Simulation summary

pristine Mo(110), reaction MoOF4 → MoOF3* + F* at a full inhibitor layer of aniline (bound by aniline → C6H6N* + ½ H2; 2.6 per nm²), A = 1.54 nm² per cell
functional: r2SCAN+rVV10
remark: the inhibitors move aside, over an unknown barrier
reacting Mo-F distance at the transition state (shorter of two): 2.42 Å
larger reactive Mo-F separation at the transition state: 2.44 Å
saddle-point distance dTS between the reacting Mo atoms: 3.00 Å

bare W(110), reaction MoF6 → MoF5* + F* at a full inhibitor layer of bis(dimethylamino)dimethylsilane (bound by SiMe2(NMe2)2 → SiC4H12N* + C2H6N*; 1.3 per nm²), 1.48 nm² cell
functional: r2SCAN+rVV10
remark: an unconfirmed saddle; other bonds change too; the inhibitors move aside, over an unknown barrier
d(Mo–F) of the reacting pair at the TS: 2.49 Å
d(F–W) of the reacting pair at the TS: 3.14 Å

bare TiN(100), reaction MoOF4 → MoOF3* + F* at a full inhibitor layer of acetylacetone (enol) (bound by Hacac → C5H7O2* + ½ H2; 3.4 per nm²), less one molecule per cell,, 1.78 nm² cell
functional: r2SCAN+rVV10
d(Mo–F) of the reacting pair at the TS: 2.52 Å
d(Mo–Ti) of the reacting pair at the TS: 2.73 Å
d(F–Ti) of the reacting pair at the TS: 2.00 Å